Task: estimate the r2SCAN+rVV10 result for a gain peak (mostly the O-H stretch of hydrogen-bonded OH bonded to Si) in the infrared difference spectrum (after less before, reacting groups only, field normal to the surface, 20 cm-1 line width) of the step O-Mo(NMe2)3* → O-MoH(NMe2)2* + MeN=CH2 (earlier: Mo(NMe2)4 binds at O-H and loses NMe2 as HNMe2) on OH-terminated α-cristobalite SiO2(101) with 4.9 single Si-OH groups per nm² (1.6 nm² cell) (remark: such values missed their lab check in r2SCAN+rVV10; the product may have lower forms).
Answer: harmonic vibrational frequency 3447 1/cm